Simulation summary

Calculations on hafnium(IV) silicate (HfSiO₄) (I-4) (in the GeSiO₄ lattice) with HSE06 yield a calculated minimum direct band gap of 7.035 eV.